Calculations on BiTe [No. 216] with r²SCAN yield a relative energy (rocksalt phase = 0) of 292.8 meV per atom. With GGA-PBEsol, we obtain for PbS5Zn4 [No. 139] a reflectivity R(λ = 589 nm) of 39.85 %, an index of refraction n for 589 nm light of 3.765, a k (589 nm) of 1.526, an index of refraction n for 193 nm light of 1.382 and a k (193 nm) of 2.147. With GGA-PBEsol, we obtain for MnPtSe4 [No. 12] a total magnetic moment per atom of 0.5 μ_B/atom. Calculations on BaCa2Cu2Si2 [No. 166] with optPBE-vdW yield a cell volume per atom of 27 Å^3/atom. With vdW-DF, we obtain for O8Si3Sr2 [No. 12] (remark: doubtful: it includes the strain energy of another functional's geometry) a formation energy per atom of -2.8 eV atom⁻¹. Calculations on Sc2GeO4 [Fd-3m] (at 16 GPa) with GGA-PBEsol yield a cell volume per atom of 12 Å^3/atom. Calculations on As2BaO6 [No. 15] with r²SCAN yield a computed min. direct gap of 3.707 eV. With EAM (force field), we obtain for Ta7Mo [R-3m] a lowest zone-center optical phonon frequency (negative if imaginary) of 82.40 cm^-1.